formula & space group & case & functional & remark & result \\
\hline
the aqueous cleavage of the Si-O bond of Si(OSiH3)2(SiH3)-OSiH3 (a cluster model of silicon's native oxide) by H3PO4 & - & 3 further explicit waters, etchant at 1 mol/L, associative path & PBE0-D3(BJ)/SMD//B3LYP-D4 & this method missed its lab check; the change with temperature is unreliable & log10 of the reaction rate per bond in 1/s from the Eyring equation at 80 °C with 1 M etchant -0.3; log10 of the reaction rate per bond in 1/s from the Eyring equation at 160 °C with 1 M etchant -0.1 \\
silicon (Si) & - & Au–Sb complex (Au_Si–Sb_Si), charge 0, spin 1, about C3v symmetry, nucleus: Sb with 3 Si at 2.52 to 2.53 Å and 1 Au at 2.62 Å, part of the defect, 2.62 Å from the atom with the most spin & PBEsol on HSE06 geometries & the ground state is unsure; rough, as it's sensitive to the k-mesh; the isotropic part lacks core polarization; in a test radical the isotropic part was over 25% off the all-electron value & isotropic ¹²¹Sb hyperfine coupling constant -57.2 MHz; ¹²¹Sb dipolar hyperfine coupling T (A∥ = a_iso + 2T) -1.92 MHz \\
clean (100)-oriented MgO surface & - & O atom (bonded to C, and to Mg of the surface; one of 2 alike) of intact adsorbed CoCp(CO)2, θ = 0.71 nm⁻² & r2SCAN ΔSCF on r2SCAN+rVV10 geometries & its lab check passed, but had no case like this; less sure, as electrons probably drifted into a level that the hole pulls down & E_B(O 1s) (adsorbate-free surface E_vac = 0, calibrated to one experimental line) 538.70 eV; ΔBE(O 1s) vs. the substrate peak 4.83 eV; final-state contribution to the O 1s core-level shift relative to the substrate peak 0.07 eV \\
Si0.5Ge0.5(100) with all dimers as OH–Si–Ge–H, alternating in orientation along the row & - & N atom (in C8H25N4Zr; bonded to H, 2 C and Zr) of reacted Zr(NMe2)4 (turned into C8H25N4Zr (with H from the slab, on O)), θ = 0.82 nm⁻² & PBEsol ΔSCF on r2SCAN+rVV10 geometries & its lab check passed, but had no case like this; one random arrangement of the alloy; other products may be lower & E_B(N 1s) (adsorbate-free surface E_vac = 0, calibrated to one experimental line) 404.33 eV \\
Ta–O bond cleavage in TaO(OH)2-OTaO(OH)2 (a cluster model of Ta2O5) by F⁻ in aqueous solution & - & no added explicit waters, c(etchant) = 1 mol dm⁻³, path starting with coordination of the new group to the metal & LC-ωPBE-D3(BJ)/SMD//B3LYP-D4 & this method missed its lab check; includes the metal's uptake of water; the metal may hold too few waters; with so few waters the separated reactants lie too high, so the etchant seems too reactive; forms with a further bridge, which can be much lower, were left out & G_rel of the reactant complex (RC) at 25 °C, with the infinitely separated reactants set to zero -47.1 kJ/mol; ΔG of TS1 for Ta-F bond formation at 25 °C with respect to the separate reactants -33.8 kJ/mol; ΔG of the intermediate vs. separated reactants (bond intact, new ligand other than H2O on the metal, 25 °C) -113.8 kJ/mol; Gibbs free energy of TS2 (Ta–O bond cleavage) relative to the separated reactants at 25 °C -30.7 kJ/mol; relative free energy of the product complex (PC) at 25 °C, with the sum of the isolated reactants set to zero -32.9 kJ/mol \\
zinc oxide (ZnO) & P63mc, #186 & WZ, [2-1-10] compression, other σ_ij = 0 & r²SCAN & past the first instability in r2SCAN & strain energy at 14% compressive strain 107.6 meV atom⁻¹; strain energy at 16% compressive strain 147.5 meV atom⁻¹; strain energy at 18% compressive strain 196.8 meV atom⁻¹; strain energy at 20% compressive strain 257.5 meV atom⁻¹; strain energy at 22% compressive strain 331.8 meV atom⁻¹; strain energy at 24% compressive strain 422.6 meV atom⁻¹ \\
near-interfacial V_O defect with one N atom added, a-Al2O3 on a-InGa3Zn2O8 & - & 1.1 Å into the a-InGa3Zn2O8 from interface 1 & HSE & one site in one model; shallow levels aren't counted; the passivant doesn't stay bonded at the defect; includes a wider rearrangement of the stack; a more oxidized form may be more stable; its depth differs with its charge & lowest-formation-energy charge state with the Fermi level at the valence band edge of amorphous InGa3Zn2O8 5 e \\
monoclinic ZrO2 & P21/c & Ga on Zr's site next to N on O's site, charge -1, spin 1/2, on the O site with 3 Zr at a mean 2.09 Å, about C1 symmetry, nucleus: N with 1 Ga at 1.98 Å and 2 Zr at 2.20 to 2.21 Å, part of the defect and with the most spin & PBEsol on HSE06 geometries & this charge is never the stable one & isotropic hyperfine parameter A_iso of ¹⁴N 17.5 MHz; axial part b of the ¹⁴N hyperfine interaction (A∥ = a_iso + 2b) 34.9 MHz; ¹⁴N nuclear quadrupole coupling constant 5.41 MHz; N↑ − N↓ in the atom's Voronoi cell 0.823 electrons \\
ordered Hf0.5Zr0.5O2 & Pc, #7 & Mg–Ti complex (Mg_Hf–Ti_Hf), polar orthorhombic phase, Hf and Zr in alternate (001) planes, charge -1, spin 1/2, about C1 symmetry, nucleus: Mg with 6 O at 2.08 to 2.34 Å, part of the defect, 2.1 Å from the atom with the most spin & PBEsol on HSE06 geometries & this charge is never the stable one; the isotropic part lacks core polarization & isotropic hyperfine constant a(²⁵Mg) 2.71 MHz; b(²⁵Mg) = (A∥ − a)/2 -0.18 MHz \\
reaction NiCl2(g) + SiH(CH3)3(g) → Ni(s) + SiCl(CH3)3(g) + HCl(g) & - & - & r2SCAN+rVV10//rev-vdW-DF2 & this method missed its lab check, putting depositions too far uphill & electronic contribution to the reaction energy -2.15 eV; Gibbs free energy of reaction at 200 °C and 1 bar partial pressure of each gas -1.94 eV; Gibbs free energy of reaction at 300 °C and 1 bar partial pressure of each gas -1.90 eV; Gibbs free energy of reaction at 400 °C and 1 bar partial pressure of each gas -1.86 eV \\
otherwise clean germanium (001)-(2×1) surface & - & reaction Br* + H* → HBr(g) (recombinative desorption) at the two atoms of one dimer (Ge-Br and Sn-H), A = 2.56 nm² per surface cell & RPBE//r2SCAN+rVV10 & r2SCAN+rVV10 missed its lab check on barriers & activation energy barrier (E_a) 1.19 eV; reverse reaction barrier relative to the adsorbed product state 0.10 eV; overall activation energy, largest rise from any state to a later one, with desorption included 1.19 eV \\
bare monoclinic HfO2(-111) & - & reaction InMe2* → InMe* + Me* (further dissociation; following InMe3 → InMe2* + Me*; the grafted In is bonded to two O of the surface), 1.31 nm² cell & HSE06-D3(BJ)//r2SCAN+rVV10 & - & theoretical initial band gap E_g of the thin slab with its surface states 4.26 eV; energy of the slab's highest occupied state with respect to vacuum prior to reaction -6.10 eV; lowest unoccupied energy level of the starting slab with respect to vacuum -1.84 eV; theoretical electronic gap of the thin slab model with its surface states in the TS structure 4.01 eV; theoretical energy gap of the thin slab including surface states with the products bound to the surface 3.94 eV \\